First-principles data

alpha-quartz SiO2 (P3221), Ge on Si's site next to interstitial Li, charge -1 by r2SCAN -> Bader charge of Si (one atom 3.5 Å from the defect's centre) 3.22 e, Bader charge of O (one atom 3.6 Å from the defect's centre) -1.64 e, Bader charge of O (mean over 2 atoms 3.7 Å from the defect's centre) -1.63 e, Bader charge of O (one atom 4.1 Å from the defect's centre) -1.64 e, Bader charge of Si (one atom 4.3 Å from the defect's centre) 3.25 e, Bader charge of O (one atom 4.3 Å from the defect's centre) -1.65 e
bare (101̄0)-oriented β-Si₃N₄ surface, surface Si atom (bonded to 3 N, and to Cl of the adsorbate; 0.4 Å above the adsorbate-free surface's top heavy atom) beside reacted SiMe3Cl (split into C3H9Si (on N) and Cl (on Si)), coverage 0.76 per nm² by r²SCAN on r²SCAN+rVV10 geometries (remark: other products may be lower) -> Bader charge of Si (ground state) 3.06 e, Bader charge of Si (with the core hole, counting its charge) 2.92 e